First-principles data

Q: What does SevenNet-l3i5+D3(BJ) (machine-learned potential) give for InSc$_3$O$_6$ (R3)?
A: The shear modulus (Hill average) is 71.12 GPa, the Young's modulus (Hill average) is 187.6 GPa, the elastic constant C11 is 289.0 GPa, the elastic constant C12 is 150.2 GPa, the elastic constant C13 is 117.6 GPa and the elastic constant C33 is 226.0 GPa.